Simulation summary

[DD-PBE0 on HSE06 geometries] α-Al₂O₃, Al-site Fe (FeAl), charge +2, spin 3/2, about C3 symmetry, nucleus: Al with 6 O at 1.82 to 2.03 Å, 2.84 Å from the atom with the most spin, mean of 3 alike (remark: the isotropic part lacks core polarization): isotropic hyperfine parameter a for ²⁷Al = 3.76 MHz, b(²⁷Al) = (A_∥ − A_iso)/2 = 1.13 MHz